Simulation summary

1. HgCd7Te8 [F-43m]: r2SCAN and r2SCAN+rVV10 (remark: signs depend on the cell's orientation) electronic contribution to the Pockels coefficient r41 6.18 pm/V
2. CaN2OW [P1, #1]: r²SCAN (remark: signs depend on the cell's orientation) electronic contribution to the Pockels coefficient r33 -5.23 pm/V, electronic contribution to the Pockels coefficient r13 -2.61 pm/V, electronic contribution to the Pockels coefficient r51 -2.84 pm/V, electronic contribution to the Pockels coefficient r23 -1.58 pm/V, electronic contribution to the Pockels coefficient r31 -0.60 pm/V, electronic contribution to the Pockels coefficient r12 -0.39 pm/V
3. AsGaSeSi [P3m1, #156]: r2SCAN and r2SCAN+rVV10 (remark: signs depend on the cell's orientation) electronic contribution to the Pockels coefficient r51 -0.23 pm/V, electronic contribution to the Pockels coefficient r13 -0.16 pm/V, electronic contribution to the Pockels coefficient r22 -0.19 pm/V, electronic contribution to the Pockels coefficient r33 0.67 pm/V
4. GaNbO4 [Pnc2, #30]: r²SCAN (remark: signs depend on the cell's orientation) electronic contribution to the Pockels coefficient r33 0.64 pm/V, electronic contribution to the Pockels coefficient r42 0.03 pm/V, electronic contribution to the Pockels coefficient r51 0.10 pm/V, electronic contribution to the Pockels coefficient r23 0.03 pm/V, electronic contribution to the Pockels coefficient r13 0.09 pm/V
5. As2Ba4O [I4mm, #107]: r2SCAN and r2SCAN+rVV10 (remark: signs depend on the cell's orientation) electronic contribution to the Pockels coefficient r51 1.30 pm/V, electronic contribution to the Pockels coefficient r33 -2.24 pm/V, electronic contribution to the Pockels coefficient r13 1.25 pm/V
6. BaMoN4Sr2 [Pmn21, #31]: r²SCAN (remark: signs depend on the cell's orientation) electronic contribution to the Pockels coefficient r33 2.20 pm/V, electronic contribution to the Pockels coefficient r23 -1.51 pm/V, electronic contribution to the Pockels coefficient r13 -1.30 pm/V, electronic contribution to the Pockels coefficient r51 -1.32 pm/V, electronic contribution to the Pockels coefficient r42 -1.47 pm/V
7. AgTaWO6 [R3]: r²SCAN (remark: signs depend on the cell's orientation) electronic contribution to the Pockels coefficient r33 2.21 pm/V, electronic contribution to the Pockels coefficient r51 1.74 pm/V, electronic contribution to the Pockels coefficient r13 1.61 pm/V, electronic contribution to the Pockels coefficient r22 0.93 pm/V, electronic contribution to the Pockels coefficient r11 1.09 pm/V, electronic contribution to the Pockels coefficient r41 0.00 pm/V
8. Ca2ScGaS5 [Cmc21]: r²SCAN (remark: signs depend on the cell's orientation) electronic contribution to the Pockels coefficient r42 -0.65 pm/V, electronic contribution to the Pockels coefficient r13 0.77 pm/V, electronic contribution to the Pockels coefficient r51 0.81 pm/V, electronic contribution to the Pockels coefficient r23 -0.66 pm/V, electronic contribution to the Pockels coefficient r33 -0.19 pm/V
9. GeLa2MoO8 [I-4, #82]: r²SCAN (remark: signs depend on the cell's orientation) electronic contribution to the Pockels coefficient r41 -0.82 pm/V, electronic contribution to the Pockels coefficient r63 -0.79 pm/V, electronic contribution to the Pockels coefficient r51 -0.07 pm/V, electronic contribution to the Pockels coefficient r13 -0.07 pm/V
10. half-Heusler RhSbTh: r2SCAN and r2SCAN+rVV10 (remark: signs depend on the cell's orientation) electronic contribution to the Pockels coefficient r41 1.35 pm/V
11. GeHg2Se4 [I-4, #82]: r2SCAN and r2SCAN+rVV10 (remark: signs depend on the cell's orientation) electronic contribution to the Pockels coefficient r63 -5.15 pm/V, electronic contribution to the Pockels coefficient r41 -5.55 pm/V, electronic contribution to the Pockels coefficient r51 1.79 pm/V, electronic contribution to the Pockels coefficient r13 1.66 pm/V
12. AsO5Sb [P212121, #19]: r²SCAN (remark: signs depend on the cell's orientation) electronic contribution to the Pockels coefficient r63 -0.17 pm/V, electronic contribution to the Pockels coefficient r52 -0.17 pm/V, electronic contribution to the Pockels coefficient r41 -0.18 pm/V
13. BaF6Te [Fdd2, #43]: r²SCAN (remark: signs depend on the cell's orientation) electronic contribution to the Pockels coefficient r33 0.21 pm/V, electronic contribution to the Pockels coefficient r42 0.18 pm/V, electronic contribution to the Pockels coefficient r23 0.17 pm/V, electronic contribution to the Pockels coefficient r51 -0.03 pm/V, electronic contribution to the Pockels coefficient r13 -0.03 pm/V
14. KNbSi2O7 [P4bm]: r²SCAN (remark: signs depend on the cell's orientation) electronic contribution to the Pockels coefficient r33 -2.73 pm/V, electronic contribution to the Pockels coefficient r51 -0.84 pm/V, electronic contribution to the Pockels coefficient r13 -0.85 pm/V
15. BeTe2Zn [Pmc21, #26]: r2SCAN and r2SCAN+rVV10 (remark: signs depend on the cell's orientation) electronic contribution to the Pockels coefficient r33 -2.46 pm/V, electronic contribution to the Pockels coefficient r23 0.87 pm/V, electronic contribution to the Pockels coefficient r51 0.76 pm/V, electronic contribution to the Pockels coefficient r42 0.85 pm/V, electronic contribution to the Pockels coefficient r13 0.78 pm/V
16. H7Mg2Sm [P41212, #92]: r²SCAN (remark: signs depend on the cell's orientation) electronic contribution to the Pockels coefficient r41 0.00 pm/V
17. As2Ba5O2 [Ima2, #46]: r2SCAN and r2SCAN+rVV10 (remark: signs depend on the cell's orientation) electronic contribution to the Pockels coefficient r23 -0.15 pm/V, electronic contribution to the Pockels coefficient r51 -1.17 pm/V, electronic contribution to the Pockels coefficient r33 -3.10 pm/V, electronic contribution to the Pockels coefficient r42 -0.16 pm/V, electronic contribution to the Pockels coefficient r13 -1.19 pm/V
18. In2Na2S6Si [Cc, #9]: r²SCAN (remark: signs depend on the cell's orientation) electronic contribution to the Pockels coefficient r11 -0.96 pm/V, electronic contribution to the Pockels coefficient r53 0.92 pm/V, electronic contribution to the Pockels coefficient r31 0.83 pm/V, electronic contribution to the Pockels coefficient r51 -0.45 pm/V, electronic contribution to the Pockels coefficient r23 -0.53 pm/V, electronic contribution to the Pockels coefficient r33 1.22 pm/V
19. MgHfIrAl [F-43m]: r²SCAN (remark: signs depend on the cell's orientation) electronic contribution to the Pockels coefficient r41 0.25 pm/V
20. Cd7Te8Zn [F-43m, #216]: r2SCAN and r2SCAN+rVV10 (remark: signs depend on the cell's orientation) electronic contribution to the Pockels coefficient r41 4.69 pm/V
21. La4O4SSe2 [Amm2, #38]: r²SCAN (remark: signs depend on the cell's orientation) electronic contribution to the Pockels coefficient r13 1.49 pm/V, electronic contribution to the Pockels coefficient r51 2.84 pm/V, electronic contribution to the Pockels coefficient r33 0.29 pm/V, electronic contribution to the Pockels coefficient r42 -0.08 pm/V, electronic contribution to the Pockels coefficient r23 -0.07 pm/V
22. Ba2F6OSn [Cc, #9]: r²SCAN (remark: signs depend on the cell's orientation) electronic contribution to the Pockels coefficient r31 0.13 pm/V, electronic contribution to the Pockels coefficient r62 -0.24 pm/V, electronic contribution to the Pockels coefficient r21 -0.24 pm/V, electronic contribution to the Pockels coefficient r23 0.12 pm/V, electronic contribution to the Pockels coefficient r33 0.03 pm/V, electronic contribution to the Pockels coefficient r51 -0.06 pm/V
23. InO6SbZn2 [R3, #146]: r²SCAN (remark: signs depend on the cell's orientation) electronic contribution to the Pockels coefficient r13 -0.30 pm/V, electronic contribution to the Pockels coefficient r33 0.10 pm/V, electronic contribution to the Pockels coefficient r51 -0.31 pm/V, electronic contribution to the Pockels coefficient r11 -0.33 pm/V, electronic contribution to the Pockels coefficient r22 -0.11 pm/V, electronic contribution to the Pockels coefficient r41 0.00 pm/V
24. Ag2BaGeS4 [I-42m, #121]: r²SCAN (remark: signs depend on the cell's orientation) electronic contribution to the Pockels coefficient r41 1.06 pm/V, electronic contribution to the Pockels coefficient r63 0.88 pm/V